Simulation summary

At the r2SCAN level, an O atom (of a hydroxyl; neighbours Ga at 1.88 Å (which has 4 O), In at 2.17 Å (5 O); H at 0.977 Å; 0.98 Å from the defect) at interstitial H (charge +1; as a hydroxyl; nearest metals Ga at 2.3 Å, Zn at 2.5 Å, In at 2.6 Å, Ga at 2.8 Å and Zn at 3.4 Å) in amorphous InGaZnO4 with a low mass density of 5.24 g cm⁻³ (remark: such values missed their lab check; a learned potential made the glass; includes a lasting rearrangement of the glass) shows a quadrupole coupling C_Q of ¹⁷O of 6.78 MHz and a field-gradient asymmetry η of 0.74.